DFT results

According to r²SCAN, TbCuSn2 (P4/nmm) has a formation energy of -0.49 eV/atom.